Calculated properties

| compound | system | method | remark | result |
|---|---|---|---|---|
| a-Al2O3 with a surface OH coverage of 7.2 per nm² | reaction [C4H10O3P]* + Mo(CO)6 → [C4H10O3P]Mo(CO)5* + CO at a full inhibitor layer of butylphosphonic acid (bound by BuPO3H2 + OH* → PC4H10O3* + H2O; 5.4 per nm²), A = 1.11 nm² per cell | HSE06-D3(BJ)//r²SCAN+rVV10 | not checked against measurements; a higher saddle may lie on the way; from a constrained structure, not a true saddle; one patch of a glass that a learned potential made; the constraint may raise the top; the reference layer relaxed to a lower form; the slab has a lower form | ΔE_TS (vs. separated reactants) 2.03 eV; surface reaction barrier starting from the adsorbed state 2.52 eV |
| clean W(110) | reaction Mo(PhEt)2 → C16H19Mo* + H* (by C-H scission; Mo(PhEt)2 = bis(ethylbenzene)molybdenum) at a full inhibitor layer of 3-hexyne (bound by hexyne → C6H9* + ½ H2; 3.4 per nm²), less one molecule per cell,, A = 1.48 nm² per cell | r²SCAN+rVV10 | not checked against measurements; a structure isn't fully relaxed | ΔE_TS (vs. separated reactants) -0.20 eV; shift of the transition-state energy by the inhibitor, inhibited less uninhibited surface, each at its best site 3.70 eV; reaction energy to the adsorbed products, relative to the separated reactants -1.28 eV |
| amorphous HfO2 with 6.7 OH per nm² | reaction O-H* + HfCp(NMe2)3 → O-Hf(C5H5)(NMe2)2* + HNMe2 (HfCp(NMe2)3 = (cyclopentadienyl)tris(dimethylamido)hafnium) at a full inhibitor layer of trichloro(propyl)silane (bound by Si(nPr)Cl3 + H* → SiC3H7Cl2* + HCl; 2.5 per nm²), 1.19 nm² cell | ωB97M-V//r²SCAN+rVV10 | not checked against measurements; a higher saddle may lie on the way; a spectator ligand has slipped on or left its metal; an unconfirmed saddle; one patch of a glass that a learned potential made | ΔE_TS (vs. separated reactants) 1.81 eV; surface reaction barrier starting from the adsorbed state 2.75 eV; shift of the transition-state energy by the inhibitor, inhibited less uninhibited surface, each at its best site 3.62 eV |
| amorphous Si3N4 with 4.3 NH2 and 4.3 NH per nm² | reaction [C5HF6O2]* + Mo(CO)6 → [C5HF6O2]Mo(CO)5* + CO at a full inhibitor layer of hexafluoroacetylacetone (enol) (bound by Hhfac + NH2* → C5HO2F6* + NH3; 1.7 per nm²), 1.16 nm² cell | r²SCAN+rVV10 | not checked against measurements; its edge-sharing tetrahedra may be unusually reactive; one patch of a glass that a learned potential made; the slab has a lower form | ΔE_TS (vs. separated reactants) 1.11 eV; surface reaction barrier starting from the adsorbed state 1.64 eV; reaction energy to the adsorbed products, relative to the separated reactants 0.63 eV; reaction energy between isolated reactants and isolated products 0.78 eV |
| a-SiO2 with a surface OH coverage of 4.1 per nm² | reaction O-[C3H9Si]* + Hf(MeCp)2Me(OMe) → O-Hf(MeCp)2(OMe)* + [C3H9Si]Me (Hf(MeCp)2Me(OMe) = methoxo(methyl)bis(methylcyclopentadienyl)hafnium) at a full inhibitor layer of (dimethylamino)trimethylsilane (bound by SiMe3(NMe2) + H* → SiC3H9* + C2H7N; 2.8 per nm²), A = 1.45 nm² per cell | HSE06-D3(BJ)//r²SCAN+rVV10 | not checked against measurements; from a constrained structure, not a true saddle; one patch of a glass that a learned potential made; the slab has a lower form | ΔE_TS (vs. separated reactants) 3.18 eV; surface reaction barrier starting from the adsorbed state 3.96 eV |
| bare Ru(0001) | reaction MoO2Cl2 → MoOCl2* + O* at a full inhibitor layer of acetic acid (bound by AcOH → C2H3O2* + ½ H2; 7.6 per nm²), less one molecule per cell,, 1.57 nm² cell | optB88-vdW//r²SCAN+rVV10 | not checked against measurements; an unconfirmed saddle | ΔE_TS (vs. separated reactants) -0.06 eV; shift of the transition-state energy by the inhibitor, inhibited less uninhibited surface, each at its best site 2.41 eV |
| Si(100)-(2×1) surface with every surface dimer terminated by one Cl per atom | etch step (*Ge)2(*SiCl)SiCl + Cl(g) → (*Ge)2SiCl2 + *SiCl• (Cl• breaking the Si-Si dimer bond; Ge in place of two of the site's Si neighbours), surface area of 1.18 nm² per cell | r²SCAN+rVV10 | this method missed its lab check on barriers; its electronic state is in doubt; other bonds change too; semilocal DFT tends to lower or remove radicals' barriers; the etchant has already bound at the start; the path was followed in a higher electronic state; the saddle may be that of another motion; without the halogen atom's spin-orbit coupling | apparent activation barrier relative to the separated reactants -1.09 eV |
| amorphous TiO2 with 4.1 OH per nm² | reaction O-H* + Ru(EtCp)2 → O-Ru(EtCp)* + EtCpH (Ru(EtCp)2 = bis(ethylcyclopentadienyl)ruthenium) at a full inhibitor layer of 3-hexyne (bound by hexyne + H* → C6H11*; 2.7 per nm²), 1.46 nm² cell | rev-vdW-DF2//r²SCAN+rVV10 | not checked against measurements; an unconfirmed saddle; one patch of a glass that a learned potential made | ΔE_TS (vs. separated reactants) 2.74 eV; surface reaction barrier starting from the adsorbed state 3.33 eV; shift of the transition-state energy by the inhibitor, inhibited less uninhibited surface, each at its best site 2.29 eV |
| wurtzite CoO(0001) with 5.7 bridging OH per nm² (a model of cobalt's native oxide) | reaction MoCl5 → MoCl4* + Cl* at a full inhibitor layer of acetylacetone (enol) (bound by Hacac + OH* → C5H7O2* + H2O; 2.8 per nm²), less one molecule per cell,, 1.40 nm² cell | HSE06-D3(BJ)//r²SCAN+rVV10 | not checked against measurements | ΔE_TS (vs. separated reactants) -3.77 eV; shift of the transition-state energy by the inhibitor, inhibited less uninhibited surface, each at its best site 0.46 eV |
| clean Mo(110) | reaction [C4H9S]* + Hf(NMe2)4 → NMe2* + [C4H9S]Hf(NMe2)3 (Hf(NMe2)4 = tetrakis(dimethylamido)hafnium) at a full inhibitor layer of butanethiol (bound by BuSH → C4H9S* + ½ H2; 5.9 per nm²), A = 1.54 nm² per cell | r²SCAN+rVV10 | not checked against measurements; an inhibitor lifts off the surface, over an unknown barrier; from a constrained structure, not a true saddle | ΔE_TS (vs. separated reactants) 6.18 eV; surface reaction barrier starting from the adsorbed state 6.80 eV |
| Cu2O(100) with bridging OH at an areal density of 5.6/nm², standing in for copper's native oxide | reaction [C2H5O]* + HfCl4 → Cl* + [C2H5O]HfCl3 at a full inhibitor layer of ethanol (bound by EtOH + OH* → C2H5O* + H2O; 5.6 per nm²), less one molecule per cell,, A = 1.43 nm² per cell | rev-vdW-DF2//r²SCAN+rVV10 | not checked against measurements; from a constrained structure, not a true saddle | ΔE_TS (vs. separated reactants) 0.16 eV; surface reaction barrier starting from the adsorbed state 0.81 eV |
| clean Cu(111) | reaction [C2H5S]* + Ru(EtCp)2 → EtCp* + [C2H5S]Ru(EtCp) (Ru(EtCp)2 = bis(ethylcyclopentadienyl)ruthenium) at a full inhibitor layer of ethanethiol (bound by EtSH → C2H5S* + ½ H2; 6.1 per nm²), A = 1.48 nm² per cell | rev-vdW-DF2//r²SCAN+rVV10 | not checked against measurements; a higher saddle may lie on the way; a surface atom is drawn up, over an unknown barrier; an inhibitor lifts off the surface, over an unknown barrier; from a constrained structure, not a true saddle | ΔE_TS (vs. separated reactants) 3.54 eV; surface reaction barrier starting from the adsorbed state 3.94 eV |
| clean C54-TiSi2(001) | reaction Ru(acac)2(CO)2 → Ru(acac)(CO)2* + acac* (with further changes of bonds; Ru(acac)2(CO)2 = bis(acetylacetonato)dicarbonylruthenium), A = 1.57 nm² per cell | r²SCAN+rVV10 | this method missed its lab check on barriers; a higher saddle may lie on the way; crowded by its periodic images; other bonds change too; the slab has a lower form | ΔE_TS (vs. separated reactants) -3.29 eV |
| bare TiN(100) | reaction Ru(tmm)(CO)3 → Ru(tmm)(CO)2* + CO* (Ru(tmm)(CO)3 = tricarbonyl(trimethylenemethane)ruthenium) at a full inhibitor layer of ethanol (bound by EtOH → C2H5O* + ½ H2; 6.7 per nm²), 1.78 nm² cell | optB88-vdW//r²SCAN+rVV10 | not checked against measurements | ΔE_TS (vs. separated reactants) 1.84 eV; shift of the transition-state energy by the inhibitor, inhibited less uninhibited surface, each at its best site 2.41 eV; reaction energy to the adsorbed products, relative to the separated reactants 0.76 eV |